When Cd3 S2 Sn1 Te2 [P4/mmm] is calculated with vdW-DF-cx, the average DOS within approximately ±0.2 eV of the Fermi level is 0.195 states/eV per atom.